Computed values

Cu<sub>4</sub>AgIn in Cmmm
functional: r2SCAN meta-GGA
remark: without LO-TO splitting
highest-frequency Γ mode without LO–TO splitting: 217 cm^-1

V2Ru3 in I4/mmm
functional: HISS
remark: without LO-TO splitting
highest-frequency Γ mode without LO–TO splitting: 390 cm^-1